| Compound | Symmetry | Theory | Result |
|---|---|---|---|
| CoCrO$_{4}$ | #109 | r2SCAN+U | states at the Fermi level per eV per atom of its element (Co 3d) 0.26; states at the Fermi level per eV per atom of its element (Cr 3d) 0.24; states at the Fermi level per eV per atom of its element (O 2p) 0.19 |
| Ca2TiRuO6 | P21/c | r2SCAN | states at the Fermi level per eV per atom of its element (Ca 3d) 0.023; states at the Fermi level per eV per atom of its element (Ti 3d) 0.19; states at the Fermi level per eV per atom of its element (Ru 4d) 1.65; states at the Fermi level per eV per atom of its element (O 2p) 0.11 |
| RhIrPt$_{6}$ | #123 | r2SCAN | states at the Fermi level per eV per atom of its element (Rh 4d) 2.01; states at the Fermi level per eV per atom of its element (Ir 5d) 1.89; states at the Fermi level per eV per atom of its element (Pt 5d) 1.41 |
| HfZnAl | #194 | r2SCAN | states at the Fermi level per eV per atom of its element (Hf 5d) 0.69; states at the Fermi level per eV per atom of its element (Zn 3d) 0.017; states at the Fermi level per eV per atom of its element (Al 3p) 0.15 |
| Bi$_{2}$MnPtO$_{8}$ | #65 | r2SCAN | states at the Fermi level per eV per atom of its element (Bi 6s) 0.22; states at the Fermi level per eV per atom of its element (Bi 6p) 0.029; states at the Fermi level per eV per atom of its element (Mn 3d) 0.39; states at the Fermi level per eV per atom of its element (Pt 5d) 0.26; states at the Fermi level per eV per atom of its element (O 2p) 0.16 |
| LaAu$_{2}$Ga$_{2}$ | #139 | r2SCAN | states at the Fermi level per eV per atom of its element (La 5d) 0.89; states at the Fermi level per eV per atom of its element (La 4f) 0.090; states at the Fermi level per eV per atom of its element (Au 5d) 0.12; states at the Fermi level per eV per atom of its element (Ga 4s) 0.057; states at the Fermi level per eV per atom of its element (Ga 4p) 0.44 |
| Zr$_{2}$Ta$_{2}$Rh | #139 | r2SCAN | states at the Fermi level per eV per atom of its element (Zr 4d) 0.84; states at the Fermi level per eV per atom of its element (Ta 5d) 0.99; states at the Fermi level per eV per atom of its element (Rh 4d) 0.45 |
| PtAgBi6 | R-3 | r2SCAN+rVV10 | states at the Fermi level per eV per atom of its element (Pt 5d) 0.16; states at the Fermi level per eV per atom of its element (Ag 4d) 0.047; states at the Fermi level per eV per atom of its element (Bi 6s) 0.028; states at the Fermi level per eV per atom of its element (Bi 6p) 0.48 |
| Sr2Ni3PdSb4 | P-4m2 | r2SCAN | states at the Fermi level per eV per atom of its element (Sr 4d) 0.35; states at the Fermi level per eV per atom of its element (Ni 3d) 0.71; states at the Fermi level per eV per atom of its element (Pd 4d) 0.37; states at the Fermi level per eV per atom of its element (Sb 5s) 0.063; states at the Fermi level per eV per atom of its element (Sb 5p) 0.44 |
| Sr$_{6}$IrPd | #12 | r2SCAN+rVV10 | states at the Fermi level per eV per atom of its element (Sr 4d) 0.51; states at the Fermi level per eV per atom of its element (Ir 5d) 0.12; states at the Fermi level per eV per atom of its element (Pd 4d) 0.037 |
| Sc$_{3}$AuAl$_{2}$ | #123 | r2SCAN | states at the Fermi level per eV per atom of its element (Sc 3d) 0.77; states at the Fermi level per eV per atom of its element (Au 5d) 0.14; states at the Fermi level per eV per atom of its element (Al 3p) 0.20 |
| V2CrIr2CuAl2 | P-4m2 | r2SCAN | states at the Fermi level per eV per atom of its element (V 3d) 0.70; states at the Fermi level per eV per atom of its element (Cr 3d) 0.66; states at the Fermi level per eV per atom of its element (Ir 5d) 0.26; states at the Fermi level per eV per atom of its element (Cu 3d) 0.10; states at the Fermi level per eV per atom of its element (Al 3p) 0.11 |
| Tl$_{3}$Co$_{2}$Cl$_{8}$ | #12 | r2SCAN+U+rVV10 | states at the Fermi level per eV per atom of its element (Tl 6s) 0.17; states at the Fermi level per eV per atom of its element (Tl 6p) 0.032; states at the Fermi level per eV per atom of its element (Co 3d) 0.98; states at the Fermi level per eV per atom of its element (Cl 3p) 0.28 |
| Sr$_{2}$PdAg$_{3}$ | #25 | r2SCAN | states at the Fermi level per eV per atom of its element (Sr 4d) 0.43; states at the Fermi level per eV per atom of its element (Pd 4d) 0.16; states at the Fermi level per eV per atom of its element (Ag 4d) 0.033 |
| LaRu$_{2}$GeC | #63 | r2SCAN | states at the Fermi level per eV per atom of its element (La 5d) 0.45; states at the Fermi level per eV per atom of its element (La 4f) 0.054; states at the Fermi level per eV per atom of its element (Ru 4d) 0.76; states at the Fermi level per eV per atom of its element (Ge 4s) 0.029; states at the Fermi level per eV per atom of its element (Ge 4p) 0.23; states at the Fermi level per eV per atom of its element (C 2p) 0.14 |
| Sr3Re2O9 | R-3m | r2SCAN | states at the Fermi level per eV per atom of its element (Sr 4d) 0.061; states at the Fermi level per eV per atom of its element (Re 5d) 1.34; states at the Fermi level per eV per atom of its element (O 2p) 0.18 |